DFT results

formula; system; method; remark; initial-state ΔBE(Zn 1s) vs. the Zn mean in the defect-free film [eV]; change in the atom's initial-state Zn 1s binding energy on introducing the defect [eV]
amorphous InGaZnO4 of low density (4.75 g/cm³); "Zn atom (bonded to 4 O; 3.82 Å from the defect) at an O vacancy (charge +2; the missing O was bonded to 1 In and 2 Ga; nearest metals In at 2.0 Å, Ga at 2.7 Å, Ga at 3.0 Å, Ga at 3.2 Å and Ga at 3.7 Å)"; r2SCAN; "not checked against measurements; a learned potential made the glass; includes a lasting rearrangement of the glass; without the cell's charged background, about 0.2 eV higher per unit of positive charge; with the core hole its sign may differ"; -0.56; 0.07